Calculated properties

- the reaction H2O* + O* → 2 OH* on Ni-terminated δ-Ni2Si(100) (axes b < a < c) precovered with 15.3 Si per nm², 1.05 nm² cell: optB88-vdW//rev-vdW-DF2 (remark: not checked against measurements) energy of reaction with all species adsorbed separately -0.33 eV
- P63mc GaN containing 1.2×10²¹ cm⁻³ of Mn_Ga substitutional defects (2.78% of Ga sites), regular array of uncharged dopant atoms, r2SCAN-optimized cell of the undoped host, site point group 3m, spin-orbit effects omitted: DFT-r2SCAN (remark: not checked against measurements; one dopant per cell can't show mixed charge states) host-band free-carrier count per dopant 0.00
- amorphous gallium zinc oxide with an atomic Ga:Zn ratio of 1:5, O atom (of a hydroxyl; neighbours Zn at 1.94 Å (which has 4 O), Zn at 2.01 Å (4 O), Zn at 2.10 Å (4 O); H at 0.994 Å; 0.99 Å from the defect) at interstitial H (charge +1; as a hydroxyl; nearest metals Zn at 2.5 Å, Ga at 2.5 Å, Zn at 2.5 Å, Zn at 2.6 Å and Zn at 2.7 Å), 1 eV smearing, energy calibration from the experimental ZnO peak position: r²SCAN with a full core hole (remark: not checked against measurements; a learned potential made the glass) cross section at the 1st of 3 maxima in the O K-edge NEXAFS spectrum 0.84 Mb, O K-edge XANES peak height (absolute cross section, 2nd of 3 peaks) 1.41 Mb, absolute height of the 3rd of 3 oxygen K-edge absorption peaks 0.44 Mb
- amorphous Ga-Zn oxide (Ga:Zn = 2:1), O atom (bonded to 2 Ga and 1 Zn at 1.83 to 1.97 Å), defect-free, quenched sample 8: LAK on r²SCAN geometries (remark: such values missed their lab check; a learned potential made the glass) electric quadrupole coupling constant C_Q of the O-17 nucleus 4.95 MHz